First-principles data

aminated m-HfO2(001) with 3.8 bridging NH2/nm² and 3.8 bridging OH/nm², F atom (bonded to Mo; accepting an H bond from N, accepting an H bond from O; one of 4 alike) of intact adsorbed MoF6, areal coverage of 0.95 per square nanometer / PBEsol ΔSCF on r²SCAN+rVV10 geometries (remark: its lab check passed, but had no case like this; the surface is metastable, as it has a lower form; at best metastable, as a reacted form is lower) / binding energy Eb of the fluorine 1s level with respect to the vacuum level of the surface without adsorbates (calibrated to one measured line) 689.48 eV